Computed values

According to SevenNet-0 (machine-learned potential), an antimony-for-germanium substitution (site 1 of 3) in Ir3La2MgGe4 (space group C222) (site fraction 1/12) has a substitution energy of 0.2 eV.

At the r2SCAN+D3(BJ)-ATM level, a hydrogen-for-oxygen substitution (2-fold site) in InSeO3F (space group P21/m) (site fraction 1/12) shows a substitution energy of 3.8 eV.

According to r²SCAN, a germanium-for-boron substitution in In3BN4 (space group P-43m) (site fraction 1/8) has a substitution energy of 0.1 eV.

At the HSE06 level, Ga substituting for B in InAl2BP4 (space group C2) (1 in 6) shows a substitution energy of -2.3 eV.

According to rev-vdW-DF2, a hafnium-for-lanthanum substitution (next to 4 La and 12 Pt) in Pt8YLa3 (space group Cm) (site fraction 1/9) (remark: doubtful: it includes the strain energy of another functional's geometry) has a substitution energy of 1.3 eV.

At the HSE06 level, a nitrogen-for-oxygen substitution (3-fold site) in Cu2SrO3 (space group Cmmm) (site fraction 1/18) (remark: doubtful: it includes the strain energy of another functional's geometry) shows a substitution energy of 3.7 eV.

According to TM, Ge substituting for Ga in AgZnGa (space group P3m1) (1 in 9) (remark: doubtful: it includes the strain energy of another functional's geometry) has a substitution energy of 0.4 eV.

At the r²SCAN level, a niobium-for-scandium substitution in Sn6ScCa (space group P4/mmm) (site fraction 1/4) shows a substitution energy of 2.6 eV.

According to SCAN, a selenium-for-oxygen substitution in cubic antiperovskite Ca3GeO (site fraction 1/8) (remark: doubtful: it includes the strain energy of another functional's geometry) has a substitution energy of 5.4 eV.

At the SevenNet-0 (machine-learned potential) level, a magnesium-for-scandium substitution in NiTiSc (space group P-62m) (site fraction 1/9) shows a substitution energy of 0.5 eV.

According to PET-MAD-S 1.6 (machine-learned potential), a zinc-for-indium substitution in Al2InC (space group P63/mmc) (site fraction 1/8) has a substitution energy of -0.1 eV.

According to OFR2, Hg substituting for Ga in Ti2GaN (space group P63/mmc) (1 in 8) (remark: doubtful: it includes the strain energy of another functional's geometry) has a substitution energy of 0.9 eV.